When Pca2₁ HfO2 with Lu on 12.5% and Ta on 12.5% of the cation sites (zero pressure, one Hf24Lu4Ta4O64 SQS) is calculated with DFT-HSE06, the average clamped static dielectric constant is 22.0, the ε_a at fixed strain (static, long axis) is 19.4, the b-axis static k value at fixed strain is 24.1 and the static dielectric constant along the polar c axis at fixed strain is 22.6.

We ran DFT (LDA) on rutile TiO2 with 3 Sc for Ti and 1 interstitial Sc in 12 formula units (lowest arrangement found, stress-free, space group P1, the ideal rutile cell's axes a ≤ b, single domain at 0 K and fixed strain) (remark: the same calculation in r2SCAN+rVV10 missed its lab check; the rutile cell can't hold a distortion that may lower it; undoped rutile TiO2 comes out much too soft) and found that its average static dielectric constant is 59.2, its static dielectric tensor component ε_aa is 47.7, its static permittivity in the b direction is 68.3 and its c-axis static κ is 61.4.